We ran ωB97M-V//ωB97X-D3(BJ) on the fragmentation of gaseous AsH2Cl⁺ to AsH2⁺ and a neutral Cl atom (remark: not checked against measurements) and found that its dissociation energy at 0 K is 2.62 eV.

We ran PBEsol on HSE06 geometries on an O dangling bond (backed by one Si) (charge -1; 5.8 Å into the amorphous SiO2 from the interface; nearest its centre are O at 0.0 Å, Si at 1.6 Å and Si at 1.8 Å) in a stack of SiO2 on Si(110) (remark: atoms' shifts narrowly missed their lab check; one small model of the interface; atoms move off their sites) and found that its initial-state Si 2p binding-energy shift caused by the defect (one atom 3.7 Å from the defect's centre) is -0.77 eV, its initial-state O 1s binding-energy shift caused by the defect (one atom 3.8 Å from the defect's centre) is -0.69 eV, its initial-state O 1s binding-energy shift caused by the defect (one atom 3.9 Å from the defect's centre) is -0.57 eV, its initial-state Si 2p binding-energy shift caused by the defect (one atom 4.0 Å from the defect's centre) is -0.70 eV and its initial-state O 1s binding-energy shift caused by the defect (one atom 4.0 Å from the defect's centre) is -0.59 eV.

We ran LAK on r2SCAN geometries on an H atom (neighbours In at 1.81 Å (which has 4 O), In at 1.98 Å (3 O); nearest O at 2.94 and 3.11 Å) at an O vacancy holding one H (charge 0; as H on metal; the missing O was bonded to 2 In and 1 Zn; nearest metals In at 1.9 Å, In at 2.2 Å, Zn at 2.4 Å, Ga at 3.4 Å and Ga at 3.6 Å) in amorphous InGaZnO4 (remark: a learned potential made the glass; it may ionize in a larger cell; this form is never the stable one in HSE06) and found that its net s spin on the atom (in its PAW sphere) is 0.007 electrons.

We ran a collision-limit estimate on r2SCAN-D4//PBE0-D3(BJ) on the gas-phase reaction SnHI3 → SnHI2 + I (remark: not checked against measurements) and found that its log10 of an upper bound on the high-pressure rate constant in s⁻¹ (200 °C) is -7.8, its log10 of an upper bound on the high-pressure rate constant in s⁻¹ (300 °C) is -3.4 and its log10 of an upper bound on the high-pressure rate constant in s⁻¹ (400 °C) is -0.3.

When gaseous Mn2(CO)10⁻ (doublet, anion of: dimanganese decacarbonyl) is calculated with ωB97X-D3(BJ), the Hirshfeld charge on each Mn atom is -0.10 e, the least positive Hirshfeld charge on one carbonyl ligand is -0.13 e, the most positive Hirshfeld charge on one carbonyl ligand is -0.07 e, the Hirshfeld spin population on each Mn atom is 0.39, the lowest Hirshfeld spin population on one carbonyl ligand is 0.00 and the highest Hirshfeld spin population on one carbonyl ligand is 0.03.

We ran r2SCAN meta-GGA on a Zn atom (bonded to 5 O; to 4 O without the defect; 2.51 Å from the defect) at interstitial H (charge +1; as a hydroxyl; nearest metals In at 2.5 Å, Zn at 2.5 Å, Zn at 2.5 Å, Ga at 2.9 Å and In at 3.2 Å) in a-InGaZnO (In:Ga:Zn = 1:1:2) (remark: not checked against measurements; a learned potential made the glass; without the cell's charged background, about 0.2 eV higher per unit of positive charge; with the core hole its sign may differ) and found that its initial-state Zn 1s binding-energy shift (relative to its element's mean in the defect-free film) is 0.35 eV and its initial-state Zn 1s binding-energy shift (relative to the same atom without the defect) is 0.39 eV.

When an O atom (bonded to 1 Si at 1.64 Å and 2 W at 2.18 Å; 1.7 Å into the amorphous SiO2 from the electrode's outer plane) in a stack of amorphous SiO2 sandwiched between W(110) electrodes with 1.8 additional O atoms/nm² is calculated with r2SCAN meta-GGA (remark: one small model of the interface; the stack has a lower, rebuilt form), the Bader charge of O (ground state) is -1.47 e and the gain of electrons on the atom with a core hole (in the bands within about 1 eV of the Fermi level) is -0.03.

When an O atom (neighbours Zn at 1.95 Å (which has 4 O), Zn at 1.96 Å (4 O), Zn at 2.05 Å (4 O), In at 2.23 Å (6 O); 2.9 Å from the defect) at an O vacancy (charge +2; the missing O was bonded to 2 In and 2 Zn; nearest metals In at 2.0 Å, Zn at 2.3 Å, Zn at 2.3 Å, In at 3.0 Å and Zn at 3.4 Å) in a-InGaZnO (In:Ga:Zn = 3:1:1) (smeared by 1 eV, energy axis anchored to the peak position measured for ZnO) is calculated with r2SCAN with a full core hole (remark: not checked against measurements; a learned potential made the glass; includes a lasting rearrangement of the glass), the peak cross-section of the O K-edge absorption (1st of 4 peaks) is 1.36 Mb, the peak cross-section of the O K-edge absorption (2nd of 4 peaks) is 0.78 Mb, the peak cross-section of the O K-edge absorption (3rd of 4 peaks) is 0.41 Mb and the peak cross-section of the O K-edge absorption (4th of 4 peaks) is 0.49 Mb.

When the elementary step CH2CHCHC* + * → CHCHCHC* + H* on Ir(211) is calculated with r2SCAN+rVV10//rev-vdW-DF2 (remark: the same calculation in rev-vdW-DF2 missed its lab check), the activation barrier from the adsorbed reactant is 0.39 eV.

When the gas-phase reaction MoCpEt(CO)3 → MoCp(CO)3 + Et is calculated with a collision-limit estimate on ωB97M(2)//PBE0-D3(BJ) (remark: not checked against measurements), the log10 of an upper bound on the high-pressure rate constant in s⁻¹ (200 °C) is -0.4, the log10 of an upper bound on the high-pressure rate constant in s⁻¹ (300 °C) is 3.2 and the log10 of an upper bound on the high-pressure rate constant in s⁻¹ (400 °C) is 5.7.

When gaseous MoHCl4⁻ (triplet, anion of: tetrachlorohydridomolybdenum) is calculated with r2SCAN-D4//ωB97X-D3(BJ) (remark: the singlet is spin-contaminated, so the true gap is probably about twice this), the electronic energy of the singlet relative to the triplet is 0.39 eV.

When the gas-phase reaction BCl3 + HF → BFCl2 + HCl is calculated with ωB97M(2)//PBE0-D3(BJ), the reaction enthalpy at 298 K is -59.4 kJ/mol.

We ran PBE0-D3(BJ)//ωB97X-D3(BJ) on the gas-phase ion-pair formation e⁻ + Sn(OH)3 → Sn(OH)2⁺ + OH⁻ + e⁻ (remark: not checked against measurements) and found that its thermochemical threshold energy at 0 K is 9.53 eV.

When the reaction N-Ti(NMe2)3* + NH3 → N-Ti(NH2)(NMe2)2* + HNMe2 (co-reactant's ligand exchange; following N-H* + Ti(NMe2)4 → N-Ti(NMe2)3* + HNMe2; the grafted Ti is bonded to one NH of the surface) on β-Si3N4(0001), surface coverage 6.0 NH2 nm⁻² and 6.0 NH nm⁻² (surface cell area 1.50 nm²) is calculated with transition-state theory on HSE06-D3(BJ)//r2SCAN+rVV10 (remark: r2SCAN+rVV10 missed its lab check on barriers), the log10 of the rate of crossing the barrier in s⁻¹ (from the gas at 1 Torr, per free site, 100 °C) is -3.3, the log10 of the rate of crossing the barrier in s⁻¹ (from the gas at 1 Torr, per free site, 200 °C) is -2.1, the log10 of the rate of crossing the barrier in s⁻¹ (from the gas at 1 Torr, per free site, 300 °C) is -1.3, the log10 of the rate of crossing the barrier in s⁻¹ (from the gas at 1 Torr, per free site, 400 °C) is -0.7, the log10 of the rate constant of crossing the barrier in s⁻¹ (from the adsorbed state, 100 °C) is 4.2 and the log10 of the rate constant of crossing the barrier in s⁻¹ (from the adsorbed state, 200 °C) is 6.1.

When Al(N(CH3)2)(iPr-amd) adsorbed on Al/Co-terminated CoAl(110) (iPr-amd: N,N'-diisopropylacetamidinate) is calculated with r2SCAN+rVV10//rev-vdW-DF2 (remark: the same calculation in rev-vdW-DF2 missed its lab check; the slab's lower magnetic state isn't used), the formation energy (against Al(s), CH4(g), NH3(g) and H2(g)) is 5.71 eV.

When the gas-phase reaction MgCp(NEtMe) → MgCp + NEtMe is calculated with PBE0-D3(BJ), the Mg-N distance to the leaving ligand in the reactant is 1.904 Å, the total Wiberg-Mayer bond order to the leaving ligand is 0.42, the relaxed force constant of the bond that breaks is 252 N/m, the Bader charge on the leaving ligand in the reactant is -0.84 e and the electronic dissociation energy to unrelaxed fragments is 280 kJ/mol.

When MoF5⁺ formation from gas-phase MoF6 (e⁻ + MoF6 → MoF5⁺ + F + 2e⁻) is calculated with CCSD(T)//ωB97X-D3(BJ) (remark: not checked against measurements; some of this molecule's thresholds have a large triples correction), the thermochemical threshold energy at 0 K is 13.80 eV.

When cleavage of a bond to I in SiI2N(C(CH3)(NCH3))(CH3)* forming SiIN(C(CH3)(NCH3))(CH3)* and I* on CoSi(100) terminated by a mixed Co/Si layer is calculated with harmonic transition-state theory on r2SCAN+rVV10//rev-vdW-DF2 (remark: the same calculation in rev-vdW-DF2 missed its lab check on barriers; the saddle has no imaginary mode on a rigid slab; the slab's lower magnetic state isn't used), the log10 of the forward rate constant in s⁻¹ (200 °C) is 10.9, the log10 of the forward rate constant in s⁻¹ (300 °C) is 11.3 and the log10 of the forward rate constant in s⁻¹ (400 °C) is 11.6.

When a free-standing 0.49 nm diameter [111] nanowire of Nb [Im-3m] (3 atoms per repeat) is calculated with PBEsol + non-self-consistent spin-orbit coupling on rescaled r2SCAN geometries (remark: functionals differ widely on its moments), the density of states at the Fermi level is 2.02 states/(eV atom).

When wurtzite Al0.75Sc0.25N with Ga on 8.33% of the cation sites ((0001) film at -1% biaxial strain, one quasi-random Al32Sc12Ga4N48 cell, uniform polarization reversal through the layered hexagonal structure) is calculated with r2SCAN+rVV10 (remark: this method missed its lab check; real films switch at far lower fields), the intrinsic coercive field from the path's steepest slope (forward) is 32.0 MV/cm and the intrinsic coercive field from the path's steepest slope (backward) is 31.4 MV/cm.

When Sb replacing Zn in ordered inverse spinel SnZn2O4 [P4_122, tetragonal] (4c site, 4-fold coordinated by oxygen, average site–O distance 1.99 Å) is calculated with HSE06 hybrid DFT, the distance from the Sb atom to its nearest neighbour, O (charge +3) is 1.88 Å, the displacement of the Sb atom from the lattice site (charge +3) is 0.00 Å, the distance from the Sb atom to its nearest neighbour, O (charge +1) is 2.07 Å and the displacement of the Sb atom from the lattice site (charge +1) is 0.02 Å.

We ran ωB97M-V/SMD//B3LYP-D4 with no outer waters and a literature proton hydration energy on the formation of the [Ti(C6H4O2)(OH)3(H2O)]⁻ anion by H⁺ release from aqueous [Ti(C6H4O2)(OH)2(H2O)2] (ligand, in any protonation state: catecholate) (remark: this method missed its lab check; the method's mean absolute error on like measurements is 4.1 log units) and found that its pKa at 25 °C is 2.9 and its standard Gibbs energy of reaction at 25 °C is 16.8 kJ/mol.

We ran PBE0-D3(BJ)//ωB97X-D3(BJ) on gaseous Ni(CO)3(OH2) (name: aquatricarbonylnickel) (remark: not checked against measurements) and found that its vertical electron affinity is 0.45 eV, its adiabatic electron affinity (the anion is in loosely held pieces) is 1.39 eV and its anion vertical detachment energy (the anion is in loosely held pieces) is 1.67 eV.

We ran rev-vdW-DF2 on the reaction Al(CH3CH(CH2)CH3)(CH3CH(CH3)O)* → Al(CH3CH(CH3)O)* + CH3CH(CH2)CH3* on Al-terminated γ-TiAl(110) (remark: this method puts whole depositions too far uphill) and found that its reaction energy (each species adsorbed separately) is 0.91 eV.

When the reaction CH3CH(CH3)NC(CH3)NC(CH3)CH3* → CH3CH(CH3)NC(CH3)NC(CH2)CH3* + H* on Al/Ni-terminated NiAl(110) is calculated with RPBE//rev-vdW-DF2, the energy of the transition state relative to the gas-phase reactant is 1.20 eV.

When Si(OH)3-H oxidation at the Si-H bond (oxidant: AcOOH, solvent: water) (3 additional explicit water molecules, 1 M etchant, stepwise oxidation) is calculated with LC-ωPBE-D3(BJ)/SMD//B3LYP-D4 (remark: this method missed its lab check), the Gibbs energy barrier at 25 °C (largest rise from the reactants or any minimum reached first) is 121.2 kJ/mol and the log10 of the Eyring rate per bond in s⁻¹ (25 °C, 1 mol/L of etchant) is -8.4.

When H interstitial near the Si(001) interface with Al2O3 (7.9 Å into the Si from interface 2, the lower (001) face of Si against Al2O3, bonded to 2 Si at charge +1, bonded to 1 Si at charge -1) is calculated with HISS (remark: one site in one model; the same calculation in HSE06 missed its lab check), the transition level above valence band of Si (+1/-1) is 1.05 eV.

When the first transition state in the aqueous cleavage of the In-O bond of In(OH)2(H2O)-OGa(OH)2(H2O) (a cluster model of an oxide of In, Ga, Zn or Sn, such as IGZO or ITO) by H2O2 (keeping its O-O bond) (3 further explicit waters, etchant at 1 mol/L, a path on which the metal first binds the new group; at this point: In-O forms) is calculated with B3LYP-D4/C-PCM, the In-O distance (bond to the leaving group) is 2.193 Å, the magnitude of the imaginary frequency is 66 cm-1, the In-O distance (forming bond) is 3.167 Å and the angle between the forming bond and the bond to the leaving group is 85 degrees.

When orthorhombic RhYB4 [Pbam, orthorhombic] (structure optimized with r2SCAN, axes chosen so that b > a > c) is calculated with r2SCAN with spin–orbit coupling + Boltzmann transport with a constant mean free path (remark: not checked against measurements), the transverse orbital magnetoresistance Δρ/ρ (averaged over three axes, with field times mean free path at 100 T nm) is 2.1 %, the transverse orbital magnetoresistance Δρ/ρ (averaged over three axes, with field times mean free path at 1000 T nm) is 67 %, the longitudinal orbital magnetoresistance Δρ/ρ (averaged over three axes, with field times mean free path at 100 T nm) is 0.53 % and the longitudinal orbital magnetoresistance Δρ/ρ (averaged over three axes, with field times mean free path at 1000 T nm) is 10 %.

We ran DFT-LDA on ZrO2 (Pca2₁) doped with Ce at 6.25% of the cation sublattice ((001) film, +2% biaxial strain, one Zr30Ce2O64 SQS) (remark: not checked against measurements) and found that its lattice constant a is 5.334 Å, its lattice constant b is 5.144 Å and its lattice constant c is 4.990 Å.

We ran ωB97M-V/C-PCM//B3LYP-D4 with no outer waters and a literature proton hydration energy on the formation of the [TaO(H3SiO4)(OH)3(H2O)]⁻ anion by H⁺ release from aqueous [Ta(H3SiO4)(OH)4(H2O)] (ligand, in any protonation state: silicate) (remark: the same calculation in ωB97M-V/SMD missed its lab check) and found that its pKa at 25 °C is 6.1.

We ran harmonic transition-state theory on RPBE//rev-vdW-DF2 on Ru(acac)3(ad) → Ru(acac)2(ad) + acac(ad) at the ruthenium (10-15) surface (acac: acetylacetonate) (remark: the barrier may be too low, as DFT didn't follow the whole path; the barrier may be far too high, as the path may not begin at the reactant's lowest pose) and found that its log10 of the forward rate constant in s⁻¹ (200 °C) is 3.2, its log10 of the forward rate constant in s⁻¹ (300 °C) is 4.8, its log10 of the forward rate constant in s⁻¹ (400 °C) is 6.0, its log10 of the backward rate constant in s⁻¹ (300 °C, per site at unit coverages) is -11.3 and its log10 of the reaction probability per collision from the gas (300 °C) is -4.6.